DFT results

[DFT-PBEsol] calcium aluminum sulfide CaAl2S4 [I422], -0.8% uniaxial strain along [100] (remark: doubtful): harmonic average of the effective mass of holes over crystal directions = 1.080 m0
[DFT (r2SCAN)] GaScAl2N4 [I-4m2]: harmonic average of the effective mass of holes over crystal directions = 0.447 m0
[rSCAN] MgZnTe2O8 [P2], on the lattice of MgZnW2O8 (remark: doubtful): harmonic average of the effective mass of holes over crystal directions = 2.816 m0
[DFT-PBEsol] scandium aluminum oxide Sc3AlO6 [R3], at 9 GPa (remark: doubtful): harmonic average of the effective mass of holes over crystal directions = 1.267 m0
[DFT (LDA)] TlIF6 [R-3m]: harmonic average of the effective mass of holes over crystal directions = 3.368 m0
[DFT (r2SCAN)] Ga2AlB2N5 [Imm2], +1.8% shear strain between [010] and [001] (remark: doubtful): harmonic average of the effective mass of holes over crystal directions = 0.795 m0
[rev-vdW-DF2] Pb5Se2I6 [C2/m]: harmonic average of the effective mass of holes over crystal directions = 1.432 m0
[r²SCAN-L] copper gallium bromide CuGaBr4 [I-4] (remark: doubtful: it relaxed to a cell whose proportions differ from the given one's by over 8%): harmonic average of the effective mass of holes over crystal directions = 2.668 m0
[DFT-PBEsol] magnesium lead zinc selenide MgPbZnSe3 [P6_3mc], at 6 GPa: harmonic average of the effective mass of holes over crystal directions = 0.496 m0
[DFT (r2SCAN)] rubidium potassium silver arsenide RbKAgAs [P2_1/m] (remark: doubtful): harmonic average of the effective mass of holes over crystal directions = 2.704 m0
[r²SCAN+D3(BJ)] C8H8ClNO6 [P-1], at 2 GPa (remark: doubtful): harmonic average of the effective mass of holes over crystal directions = 3.424 m0
[hybrid DFT (HSE06)] RbLiSiF6 [P312] (remark: doubtful): harmonic average of the effective mass of holes over crystal directions = 8.124 m0
[DFT (r2SCAN)] Pb2Sn6Se7S [Cm]: harmonic average of the effective mass of holes over crystal directions = 0.299 m0
[OFR2] Al5PSb4 [R3m], +1.5% biaxial strain in the (0001) plane: harmonic average of the effective mass of holes over crystal directions = 0.213 m0
[HSE12s] C2Sb2O6S2 [C2/c], at 6 GPa (remark: doubtful): harmonic average of the effective mass of holes over crystal directions = 0.926 m0
[DFT (LDA)] AgAsF4 [P4/mmm] (remark: doubtful): harmonic average of the effective mass of holes over crystal directions = 6.122 m0